DFT results

1. SbAlO3 [Cm, #8], on the lattice of SbGaO3: DFT (PBEsol) threshold energy for strong absorption (10 per micrometer) 3.563 eV, reflectance at 589 nm 16.72 %, index of refraction n for 589 nm light 2.384, imaginary refractive index (589 nm) 0.000, index of refraction n for 193 nm light 1.908, imaginary refractive index (193 nm) 1.763
2. MgGa2Te4 [Fmm2, #42]: HLE16 threshold energy for strong absorption (10 per micrometer) 2.238 eV, reflectance at 589 nm 26.23 %, index of refraction n for 589 nm light 3.049, imaginary refractive index (589 nm) 0.374, index of refraction n for 193 nm light 1.915, imaginary refractive index (193 nm) 2.168
3. RuO4 [C2/c], +1.5% uniaxial strain along [100], other dimensions held: r2SCAN+D3(BJ) threshold energy for strong absorption (10 per micrometer) 2.821 eV, reflectance at 589 nm 22.82 %, index of refraction n for 589 nm light 2.829, imaginary refractive index (589 nm) 0.000, index of refraction n for 193 nm light 1.764, imaginary refractive index (193 nm) 1.459
4. 4H-ZnS, +0.5% biaxial strain in the (11-20) plane: DD-PBE0 threshold energy for strong absorption (10 per micrometer) 4.579 eV, reflectance at 589 nm 16.62 %, index of refraction n for 589 nm light 2.376, imaginary refractive index (589 nm) 0.000, index of refraction n for 193 nm light 3.089, imaginary refractive index (193 nm) 1.339 [experiment: unstrained ZnS (zincblende, F-43m): refractive index 2.25 (at 10600 nm)]
5. 2H-SrNiO3, at 3 GPa: DFT (PBEsol) threshold energy for strong absorption (10 per micrometer) 1.715 eV, reflectance at 589 nm 40.58 %, index of refraction n for 589 nm light 3.831, imaginary refractive index (589 nm) 1.565, index of refraction n for 193 nm light 1.266, imaginary refractive index (193 nm) 1.219
6. Zr4O4TeS3 [I4mm, #107]: r2SCAN meta-GGA threshold energy for strong absorption (10 per micrometer) 2.392 eV, reflectance at 589 nm 29.94 %, index of refraction n for 589 nm light 3.414, imaginary refractive index (589 nm) 0.091, index of refraction n for 193 nm light 2.084, imaginary refractive index (193 nm) 1.763
7. BaLi4Sb2 [R-3m]: r2SCAN meta-GGA threshold energy for strong absorption (10 per micrometer) 1.894 eV, reflectance at 589 nm 37.05 %, index of refraction n for 589 nm light 3.791, imaginary refractive index (589 nm) 1.064, index of refraction n for 193 nm light 0.957, imaginary refractive index (193 nm) 1.891
8. SrZrTeO6 [P312], at 3 GPa: r2SCAN meta-GGA threshold energy for strong absorption (10 per micrometer) 4.707 eV, reflectance at 589 nm 10.08 %, index of refraction n for 589 nm light 1.930, imaginary refractive index (589 nm) 0.000, index of refraction n for 193 nm light 2.129, imaginary refractive index (193 nm) 0.441